First-principles data

C₃FN (No. 11), external pressure of 3 GPa
functional: LDA
mean electron mass: 1.41 electron masses